[r2SCAN+rVV10] LiNbO3-type ZnSnO3 (R3c): density = 6.91 g/cm³, cohesive energy = 4.56 eV/atom
[r2SCAN] GaScO (Pc, No. 7): density = 5.14 g/cm³, energy above competing phases = 91 meV/atom, cohesive energy = 5.52 eV/atom, states at Fermi level = 0.12 per eV per atom
[r2SCAN] LiCaSbS (P4/nmm): density = 3.76 g/cm³, energy above competing phases = 175 meV/atom, cohesive energy = 3.59 eV/atom, states at Fermi level = 0.11 per eV per atom
[r2SCAN] LiCo2Rh (P4/mmm): density = 7.91 g/cm³, energy above competing phases = 168 meV/atom, cohesive energy = 4.04 eV/atom, states at Fermi level = 0.74 per eV per atom